Relaxed structures from a DFT study of one Pb atom on free-standing monolayer 1T-HfSe2 with two Se vacancies, one in each face and as close as they can be

They can include metastable forms and reference structures, such as a clean host or a free molecule. Learned potentials proposed many of the starting structures, and made any amorphous part.

A slab (Hf16PbSe30), relaxed in r2SCAN+rVV10:
47
Lattice="15.019 0 0 -7.5095 13.0068 0 0 0 17" pbc="T T F"
Se 10.274 5.936 6.549
Se -0.967 5.96 6.544
Se 2.858 5.963 6.543
Se -2.835 9.195 6.546
Se -0.92 12.504 6.544
Se 0.89 2.666 6.573
Se 12.153 2.713 6.606
Se 4.78 2.762 6.552
Se 0.947 9.221 6.575
Se 8.423 9.173 6.608
Se -4.76 12.447 6.578
Se 8.451 2.701 6.67
Se 6.563 5.971 6.67
Se 4.712 9.278 6.705
Se 2.88 12.452 6.707
Hf 2.949 1.706 7.944
Hf 0.952 4.948 8.076
Hf 12.145 4.967 8.143
Hf 10.372 8.038 8.146
Hf -0.955 8.123 8.076
Hf 2.763 8.057 8.145
Hf -2.752 11.363 8.078
Hf 0.848 11.374 8.146
Hf 6.617 1.625 8.239
Hf 10.319 1.653 8.228
Hf -0.991 1.978 8.192
Hf 4.714 4.922 8.239
Hf 6.588 8.115 8.228
Hf -6.296 11.163 8.198
Hf 8.453 4.884 8.256
Hf 4.386 11.204 8.402
Se 4.571 0.538 9.656
Se 12.376 0.506 9.656
Se 2.748 3.694 9.655
Se 0.901 7.028 9.69
Se -2.785 7.066 9.741
Se -0.975 10.277 9.691
Se 6.621 10.462 9.659
Se 8.44 0.521 9.785
Se 6.558 3.789 9.798
Se 10.347 3.807 9.772
Se -0.914 3.91 9.774
Se 4.668 7.051 9.785
Se 8.468 7.061 9.773
Se -4.584 10.264 9.778
Se 2.659 10.209 9.884
Pb 0.493 0.293 10.457

A slab (Hf16PbSe30, net moment 2 μB), relaxed in r2SCAN+rVV10:
47
Lattice="15.019 0 0 -7.5095 13.0068 0 0 0 17" pbc="T T F"
Se 0.912 2.625 6.475
Se 12.113 2.693 6.506
Se 4.795 2.771 6.498
Se -0.984 5.929 6.504
Se 2.852 5.953 6.53
Se 8.387 9.147 6.506
Se -2.869 9.193 6.504
Se 0.929 9.21 6.523
Se -4.782 12.488 6.475
Se -0.93 12.504 6.53
Se 8.445 2.72 6.619
Se 10.284 5.939 6.57
Se 6.576 5.957 6.618
Se 4.711 9.265 6.614
Se 2.868 12.458 6.614
Hf 2.977 1.721 7.892
Hf 13.994 1.732 7.934
Hf 8.493 11.256 7.932
Hf 0.926 4.896 8.02
Hf -0.966 8.116 8.047
Hf -2.81 11.365 8.019
Hf 12.159 4.91 8.12
Hf 2.765 8.086 8.099
Hf 10.329 8.078 8.12
Hf 0.874 11.362 8.099
Hf 6.61 1.618 8.188
Hf 10.28 1.638 8.167
Hf 4.704 4.919 8.188
Hf 8.442 4.877 8.246
Hf 6.555 8.087 8.166
Hf 4.507 11.276 8.26
Se 4.565 0.535 9.608
Se -0.898 3.678 9.612
Se 2.744 3.689 9.608
Se 0.892 6.998 9.635
Se -1.006 10.285 9.634
Se -4.776 10.395 9.61
Se 8.433 0.503 9.733
Se 12.329 0.538 9.682
Se 6.548 3.783 9.749
Se 10.355 3.779 9.74
Se -2.817 7.048 9.687
Se 4.649 7.055 9.734
Se 8.448 7.082 9.739
Se 6.628 10.412 9.682
Se 2.732 10.252 9.753
Pb 0.124 0.073 10.525

A slab (Hf16PbSe30), relaxed in r2SCAN+rVV10:
47
Lattice="15.019 0 0 -7.5095 13.0068 0 0 0 17" pbc="T T F"
Se 4.802 2.723 6.747
Se 0.973 2.788 6.733
Se 12.075 2.763 6.656
Se 2.886 6.024 6.696
Se 10.283 5.975 6.717
Se -0.948 6.075 6.707
Se 6.599 5.933 6.815
Se 0.942 9.263 6.783
Se 8.437 2.675 6.85
Se 8.428 9.12 6.913
Se -2.891 9.311 6.904
Se 4.758 9.322 6.927
Se 2.928 12.396 6.93
Se -1.045 12.462 6.893
Se -5.09 12.408 7.419
Hf 0.951 5.033 8.236
Hf 2.959 1.896 8.25
Hf -1.035 2.178 8.251
Hf -2.853 4.973 8.267
Hf 2.764 8.102 8.313
Hf -0.971 8.165 8.315
Hf 10.35 1.637 8.356
Hf 8.486 4.846 8.419
Hf 4.732 4.958 8.379
Hf 6.534 8.007 8.431
Hf 10.389 7.96 8.44
Hf 0.856 11.4 8.359
Hf 6.62 1.628 8.481
Hf -2.838 11.375 8.605
Hf 4.488 11.213 8.687
Hf 8.638 10.65 8.943
Pb 0.631 0.284 9.71
Se 12.454 0.602 9.778
Se 10.389 3.794 9.909
Se 2.778 3.855 9.875
Se -0.896 4.005 9.946
Se 0.924 7.079 9.885
Se 8.506 0.548 9.97
Se 4.607 0.667 9.964
Se 6.562 3.826 9.975
Se -2.718 6.997 9.96
Se 4.616 7.006 9.973
Se 8.454 6.966 9.999
Se -0.886 10.286 9.996
Se 2.681 10.231 10.087
Se 6.433 10.096 10.15
Se -4.403 10.021 10.344

A slab (Hf16PbSe30), relaxed in r2SCAN+rVV10:
47
Lattice="15.019 0 0 -7.5095 13.0068 0 0 0 17" pbc="T T F"
Pb 7.023 12.716 6.542
Se 4.85 2.804 7.116
Se 12.096 2.748 7.22
Se -0.956 5.953 7.227
Se 2.843 5.963 7.215
Se 8.426 9.105 7.228
Se -2.837 9.207 7.229
Se 0.953 9.223 7.2
Se -0.931 12.491 7.214
Se 0.893 2.554 7.341
Se 8.485 2.736 7.307
Se 10.297 5.949 7.261
Se 6.611 5.985 7.309
Se 4.764 9.318 7.346
Se -4.869 12.508 7.347
Se 2.941 12.474 7.341
Hf 3.124 1.812 8.6
Hf -0.94 8.131 8.743
Hf 13.807 1.85 8.8
Hf 0.924 4.899 8.772
Hf 2.797 8.091 8.762
Hf 8.501 11.034 8.814
Hf -2.807 11.359 8.772
Hf 0.896 11.388 8.758
Hf 6.661 1.639 8.853
Hf 10.262 1.651 8.918
Hf 8.466 4.889 8.923
Hf -2.86 4.977 8.854
Hf 4.748 4.955 8.854
Hf -4.634 8.046 8.859
Hf 6.559 8.063 8.924
Hf 4.562 11.306 9.056
Se 4.631 0.561 10.292
Se 2.8 3.737 10.298
Se 0.949 7.043 10.331
Se -0.939 10.313 10.329
Se 12.272 0.567 10.419
Se -0.912 3.839 10.39
Se 6.565 3.792 10.424
Se -4.64 10.299 10.397
Se 2.73 10.253 10.447
Se 6.62 10.345 10.428
Se 8.431 0.509 10.453
Se 10.346 3.817 10.452
Se 4.653 7.05 10.458
Se -2.762 7.076 10.451
Se 8.477 7.051 10.456
